[ωB97M-V/C-PCM//B3LYP-D4] aqueous cleavage of the Si-H bond of Si(SiH3)3-H (a cluster model of silicon) by F⁻ with NH4⁺, 3 further explicit waters, etchant at 1 mol/L, its parts already together, associative path (remark: this method missed its lab check; the change with temperature is unreliable): lg(k/s⁻¹) per bond from Eyring theory at 80 °C and c(preassociated etchant) = 1 mol/L = -3.8
[r2SCAN+rVV10 + harmonic transition-state theory on rescaled r2SCAN geometries and vibrations] RuAl (Pm-3m), interstitial chlorine diffusion, under 1 bar each of HCl and H2, as if the solution stayed dilute and no compound formed (remark: not checked against measurements; the small cell strains the saddle, raising its energy): common logarithm of the permeability coefficient in atoms per metre per second at 100 °C = -76.5, common logarithm of the permeability coefficient in atoms per metre per second at 400 °C = -34.7, common logarithm of the permeability coefficient in atoms per metre per second at 800 °C = -15.2
[transition-state theory on HSE06-D3(BJ)//r2SCAN+rVV10 with a CCSD(T) cluster correction] amorphous SiO2 with 4.1 OH per nm², etch step (*O)SiF3 + CF4(g) → *OCF3 + SiF4(g) (CF4 breaking the last Si-O back bond; once the site has reacted with 2 HF), at the Si that starts bonded to F at 1.56, F at 1.57, F at 1.57 and O at 1.60 Å, whose 1.60 Å bond breaks, 1.45 nm² cell (remark: r2SCAN+rVV10 missed its lab check on barriers; one patch of a glass that a learned potential made; one site of one small amorphous model; the surface is metastable, as it has a lower form): log10 of the reaction rate per free site in s⁻¹ from the gas phase at 1 Torr and 25 °C = -47.8, log10 of the reaction rate per free site in s⁻¹ from the gas phase at 1 Torr and 250 °C = -26.5, log10 of the reaction rate per free site in s⁻¹ from the gas phase at 1 Torr and 600 °C = -15.0, log10 of the forward rate constant (s⁻¹) at 25 °C, starting from the adsorbed reactant = -39.8, log10 of the forward rate constant (s⁻¹) at 250 °C, starting from the adsorbed reactant = -17.7
[ωB97M-V/SMD//B3LYP-D4] third transition state in the aqueous cleavage of the Si-O bond of SiF-O at a corner of the cage Si4O6, whose other corners bear H (a cluster model of SiO2) by HF2⁻, 3 further explicit waters, etchant at 1 mol/L, associative path; at this point: Si-O breaks and H transfer: Wiberg bond order (WBO) of the silicon–oxygen bond to the leaving group = 0.37, intrinsic atomic orbital partial charge on the central silicon atom = 1.92 e, q_IAO(leaving O) = -0.92 e
[r2SCAN] amorphous InGaZnO4 with a low mass density of 4.75 g cm⁻³, In atom (bonded to 6 O; 3.47 Å from the defect) at interstitial H (charge -1; as H on metal; nearest metals Ga at 1.7 Å, Zn at 1.8 Å, Ga at 3.1 Å, In at 3.4 Å and In at 3.5 Å) (remark: such values missed their lab check, which had only other elements; a learned potential made the glass; usually not the lowest form at this charge): nuclear quadrupole interaction constant C_Q(¹¹⁵In) = -215 MHz, electric-field-gradient (EFG) asymmetry η = 0.45
[harmonic transition-state theory on r2SCAN+rVV10//rev-vdW-DF2] dissociation of adsorbed CH3NC(CH3)(O)NCH3 into adsorbed N,N'-dimethylacetamidinate and O on Ir(111), Me-amd: N,N'-dimethylacetamidinate (remark: the same calculation in rev-vdW-DF2 missed its lab check on barriers): log10 k_fwd (s⁻¹) at 200 °C = 8.0, log10 k_fwd (s⁻¹) at 300 °C = 8.8, log10 k_fwd (s⁻¹) at 400 °C = 9.4, base-10 logarithm of the per-site reverse rate constant in s⁻¹ at 300 °C and unit coverages = -0.1
[HISS + transition-state theory with a kT/h prefactor] near-interfacial V_O in an amorphous HfO2/InGaZnO4 bilayer, both layers amorphous, 2.4 Å into the amorphous InGaZnO4 from interface 1, total charge +1, reaction: H in the O vacancy → the vacancy + H on a nearby anion (remark: one path at one site in one model; not checked against measurements): log₁₀ of the forward reaction rate (s⁻¹) including zero-point energy at 125 °C = -5.0, log₁₀ of the forward reaction rate (s⁻¹) including zero-point energy at 400 °C = 2.5
[ωB97M-V/SMD//B3LYP-D4] aqueous SiF3-OSi(OSiH3)3 + HF2⁻ reaction (Si–O cleavage, SiO2 cluster model), 3 further explicit waters, etchant at 1 mol/L, associative path (remark: this method missed its lab check; no saddle was found, so a constrained structure stands in for it): relative electronic energy of TS1 (Si–F bond forming, separated reactants = 0) = -38.0 kJ/mol, electronic energy change from the isolated reactants to the fourth TS (cleavage of the silicon–oxygen bond) = -108.1 kJ/mol
[r2SCAN] amorphous In2O3, In atom (bonded to 4 O; 3.92 Å from the defect) at interstitial H (charge +1; as a hydroxyl; nearest metals In at 2.7 Å, In at 2.7 Å, In at 2.7 Å, In at 2.8 Å and In at 2.9 Å) (remark: not checked against measurements; a learned potential made the glass; without the cell's charged background, about 0.2 eV higher per unit of positive charge; with the core hole its sign may differ): ΔEB(In 1s, initial state) with respect to the pristine-film In average = -0.24 eV, In 1s binding energy shift in the initial-state approximation, relative to the same atom without the defect = 0.01 eV
[ωB97M-V//r2SCAN+rVV10] SiH(NMe2)3 adsorbed on bare Si(100), with buckled dimers (p(2×2)), coverage 0.85 per nm², intact (remark: the same calculation in r2SCAN+rVV10 missed its lab check; at best metastable, as a reacted form is lower in r2SCAN+rVV10): ΔE_ads (negative means binding) = -2.51 eV
[PBEsol on r2SCAN+rVV10 geometries] a free-standing (001) film of 3 cation layers cut from polar orthorhombic (Pca21) ZrO2, polar axis c, with 2 H2O taken up on each face and 1 × (H⁺ taken off on the positive face and H⁺ added on the negative face) per 27 Å² cell (remark: not checked against measurements; sensitive to the arrangement of H): vacuum level (VL) offset of the +P face with respect to the −P face = 0.30 eV
[ωB97M(2)//PBE0-D3(BJ)] the gas-phase reaction Ni(MeCp)2 + H2 → Ni(MeCp)H + MeCpH (remark: not checked against measurements; the saddle lies below the separated products; oxidative addition wasn't searched): one-step barrier height in enthalpy at 298 K with respect to the free reactants = 182.3 kJ/mol
[RPBE on rescaled rev-vdW-DF2 geometries] O in place of one Nb atom 4.6 Å below the Nb(110) surface, O relaxes off the site (remark: the same calculation in rev-vdW-DF2 missed its lab check on pure metals): E_f(O_Nb) referenced to H2O(g) − H2(g) and solid Nb = 0.74 eV
[PBEsol on r2SCAN geometries] HfB2 (P6/mmm), glide on (0001) with slip vector 1/3[11-20], between atomic planes 1.74 Å apart (remark: not checked against measurements): unstable stacking energy, atoms relaxed laterally as well as along the fault normal = 3210 mJ/m²
[a collision-limit estimate on ωB97M(2)//PBE0-D3(BJ)] the gas-phase reaction TaF4(NEtMe) → TaF3(NEtMe) + F (remark: not checked against measurements): common logarithm of an upper bound on the high-pressure-limit rate constant in s⁻¹ at 200 °C = -47.5, common logarithm of an upper bound on the high-pressure-limit rate constant in s⁻¹ at 300 °C = -36.2, common logarithm of an upper bound on the high-pressure-limit rate constant in s⁻¹ at 400 °C = -28.3
[r2SCAN+rVV10] bare (100) face of TiN, reaction MoO2Cl2 → MoO2Cl2* (between the inhibitors) at a full inhibitor layer of acetylacetone (enol) (bound by Hacac → C5H7O2* + ½ H2; 3.4 per nm²), less one molecule per cell,, 1.78 nm² cell (remark: not checked against measurements; the adsorbed precursor is ionized, so this holds only at about one per cell; the top may be a constrained point on the way into the layer): barrier height measured from the adsorbed state = 0.05 eV
[harmonic transition-state theory on rev-vdW-DF2] surface reaction hfac(ads) + H2O(ads) → Hhfac(ads) + OH(ads) on Ru(0001), Hhfac: hexafluoroacetylacetone (enol), hfac: hexafluoroacetylacetonate (remark: this method missed its lab check on barriers; a lower minimum lies just before the saddle): base-10 logarithm of the per-site forward rate constant in s⁻¹ at 200 °C and unit coverages = 11.1, base-10 logarithm of the per-site forward rate constant in s⁻¹ at 300 °C and unit coverages = 11.2, base-10 logarithm of the per-site forward rate constant in s⁻¹ at 400 °C and unit coverages = 11.2
[transition-state theory on optB88-vdW//r2SCAN+rVV10] bare Mo(110), reaction Mo(PhEt)2 → Mo(PhEt)* + PhEt* (Mo(PhEt)2 = bis(ethylbenzene)molybdenum) at a full inhibitor layer of bis(dimethylamino)dimethylsilane (bound by SiMe2(NMe2)2 → SiC6H17N2* + ½ H2; 2.0 per nm²), 1.54 nm² cell, gas at 10 Pa (remark: not checked against measurements; a by-product's leaving isn't counted; a higher saddle may lie on the way; a structure isn't fully relaxed; from a constrained structure, not a true saddle; the inhibitors move aside, over an unknown barrier; with estimated vibrations): log₁₀ of the net reaction rate per surface site (s⁻¹) at 150 °C, side reactions ignored = -34.8, log₁₀ of the net reaction rate per surface site (s⁻¹) at 250 °C, side reactions ignored = -28.3, log₁₀ of the net reaction rate per surface site (s⁻¹) at 350 °C, side reactions ignored = -23.9
[HSE06 on r2SCAN geometries] amorphous indium-gallium oxide (2:1 In:Ga), O atom (bonded to 3 In; 3.74 Å from the defect) at interstitial H (charge -1; as a hydroxyl; nearest metals Ga at 2.3 Å, In at 2.6 Å, Ga at 2.7 Å, In at 3.0 Å and Ga at 3.5 Å) (remark: such values missed their lab check; a learned potential made the glass; it may ionize in a larger cell; metals trap two of the electrons, and in HSE06 such forms are almost never as stable as charge +1; includes a lasting rearrangement of the glass; the sign means little, as η is near 1): ¹⁷O quadrupolar coupling constant C_Q = 5.32 MHz
[PBE0-D3(BJ)//ωB97X-D3(BJ)] gas-phase dissociative ionization e⁻ + Al(OiPr) → Al⁺ + OiPr + 2 e⁻ (remark: not checked against measurements): reaction threshold energy from thermochemistry at 0 K = 10.96 eV
[HSE06 on r2SCAN geometries] amorphous In-Ga-Zn oxide (In:Ga:Zn = 1:4:1), H atom (neighbours Ga at 1.83 Å (which has 4 O); nearest O at 2.64 and 2.74 Å; H at 0.908 Å) at an O vacancy holding two H (charge +1; as H2; the missing O was bonded to 1 In and 2 Ga; nearest metals Ga at 2.1 Å, In at 2.5 Å, Ga at 2.6 Å, Ga at 2.9 Å and Ga at 3.4 Å) (remark: not checked against measurements; a learned potential made the glass; this form is never the stable one in HSE06): isotropic ¹H HFCC = 120 MHz, ¹H hyperfine coupling tensor principal component (smallest in magnitude) = 99.0 MHz, intermediate-magnitude principal value of the ¹H hyperfine tensor = 100 MHz, principal value of A(¹H) with the largest magnitude = 160 MHz
[transition-state theory on optB88-vdW//r2SCAN+rVV10 (no better than guessing on published processes)] native molybdenum oxide, modeled as amorphous MoO3 with 4.1 OH groups per nm², compared with amorphous SiO2 with 4.1 OH groups per nm², initial uptake of MoOCl4 with no inhibitor, precursor at 10 Pa (remark: r2SCAN+rVV10 missed its lab check on sticking probabilities; first steps on ideal surfaces, not a film's selectivity; one patch of a glass that a learned potential made; the limits are for a further step that takes 1 s or no time; the slab has a lower form; this approach missed its lab check on selectivity; uptake on oxidised Mo is rough): lower limit of the base-10 logarithm of the rate of uptake on oxidised Mo relative to that on SiO2 at 250 °C = -7.5, lower limit of the base-10 logarithm of the rate of uptake on oxidised Mo relative to that on SiO2 at 400 °C = -8.7, lower limit of the base-10 logarithm of the rate of uptake on oxidised Mo relative to that on SiO2 at 550 °C = -9.4, upper limit of log10 of the uptake rate on oxidized Mo over that on SiO2 at 250 °C = -1.9, upper limit of log10 of the uptake rate on oxidized Mo over that on SiO2 at 400 °C = -1.4, upper limit of log10 of the uptake rate on oxidized Mo over that on SiO2 at 550 °C = -1.0
[r2SCAN] wurtzite AlN with C on 2.08% of the anion sites and O on 2.08% of the anion sites, stress-free, Al48CN46O cell: open-circuit longitudinal sound velocity along the c axis = 10.82 km s⁻¹
[r2SCAN] a-InGaZnO (In:Ga:Zn = 2:1:2), O atom (of a hydroxyl; neighbours Ga at 1.96 Å (which has 5 O), In at 2.25 Å (6 O), In at 2.43 Å (5 O); H at 0.991 Å; 0.99 Å from the defect) at interstitial H (charge -1; as a hydroxyl; nearest metals Ga at 2.3 Å, In at 2.4 Å, In at 2.6 Å, Zn at 2.7 Å and In at 2.9 Å) (remark: not checked against measurements; a learned potential made the glass; metals trap two of the electrons, and in HSE06 such forms are almost never as stable as charge +1; without the cell's charged background, about 0.2 eV higher per unit of positive charge; with the core hole its sign may differ): ΔEB(O 1s, initial state) with respect to the pristine-film O average = 0.62 eV, O 1s binding energy shift in the initial-state approximation, relative to the same atom without the defect = 1.07 eV
[r2SCAN+rVV10//rev-vdW-DF2] the reaction NH3* + F* → NH2* + HF* on Si-terminated CoSi2(111) (remark: the same calculation in rev-vdW-DF2 missed its lab check; a lower minimum lies just before the saddle): activation energy Ea (reference: reactants adsorbed separately) = 1.36 eV
[optB88-vdW//r2SCAN+rVV10] clean copper (111) surface, RuO4 adsorbed on a full inhibitor layer of ethanethiol (bound by EtSH → C2H5S* + ½ H2; 6.1 per nm²), less one molecule per cell,, 1.48 nm² cell (remark: not checked against measurements; the inhibitors move aside, over an unknown barrier): adsorption energy of the intact molecule, negative when bound = -2.48 eV
[PBE0-D3(BJ)/SMD//B3LYP-D4] the aqueous cleavage of the Si-Si bond of SiF3-SiH3 (a cluster model of silicon) by HF, 3 further explicit waters, etchant at 1 mol/L, associative path (remark: this method missed its lab check; a lower path may exist): ΔG‡(25 °C, largest rise from reactants or any earlier minimum) = 106.4 kJ/mol, lg(k/s⁻¹) per bond from Eyring theory at 25 °C and c(etchant) = 1 mol/L = -5.8
[r2SCAN] the coincidence interface of Si-terminated CoSi2(111) with N-terminated WC-type TaN(0001), matched at 7:12 surface cells, rotated by 10.9°, TaN strained by -2.2% and -2.2% (remark: not checked against measurements; an idealized interface; a lower structure may exist; the clean interface may be only metastable): work of cleavage in CoSi2, interfacial layer retained at the interface = 3.07 J m-2
[r2SCAN] amorphous indium-gallium oxide (1:2 In:Ga), In atom (bonded to 6 O; 2.55 Å from the defect) at interstitial H (charge +1; as a hydroxyl; nearest metals Ga at 2.3 Å, In at 2.5 Å, Ga at 2.7 Å, Ga at 2.8 Å and In at 3.1 Å) (remark: such values missed their lab check, which had only other elements; a learned potential made the glass): nuclear quadrupole interaction constant C_Q(¹¹⁵In) = 162 MHz, electric-field-gradient (EFG) asymmetry η = 0.54
[PBEsol ΔSCF on r2SCAN+rVV10 geometries] fluorinated m-HfO2(001) with 7.6 bridging F/nm², Cl atom (bonded to Mo) of intact adsorbed MoO2Cl2, coverage 0.95 per nm² (remark: its lab check passed, but had no case like this; one of several forms of this termination; the surface is metastable, as it has a lower form; partly dissociated, with a bond stretched by over 18%): Cl 2p3/2 core ionization energy (relative to the vacuum level of the surface with no adsorbate, calibrated using one experimental peak) = 204.95 eV
[r2SCAN+rVV10] P21/c-phase HfO2 with 12.5% Si on cation sites, the dopants filling adjacent cation planes in turn, with the plane normal along the polar phase's b axis, stress-free, Hf28Si4O64 cell (remark: the monoclinic phase is strongly distorted): Born effective charge Z* of Si (average) = 4.19 e, Born effective charge Z* of Hf (average) = 5.09 e, Born effective charge Z* of O (average) = -2.49 e
[r2SCAN+rVV10] a-SiOCN containing 11 at.% H (Si40O40N18C10H14 cell), reaction Si-O + HF → Si-F + H-O of one molecule with one Si-O bond, at one 1.63 Å bond picked for a low transition state, with the attacked Si bonded to 4 O, and the leaving O to 2 Si at an angle of 144° to the bond, at the transition state (remark: the glass is a bond-switching model): partial charge of the attacked silicon from Bader analysis = 3.26 e, Bader effective charge of the departing O atom = -1.56 e, QTAIM charge of the molecule's F atom = -0.80 e, q_Bader(transferred H) = 0.68 e